Calculated properties

We ran vdW-DF2 on SiMe3F adsorbed on bare W(110) (coverage 0.88 per nm², intact) and found that its closest bonding distance of adsorbate F to surface W is 2.49 Å.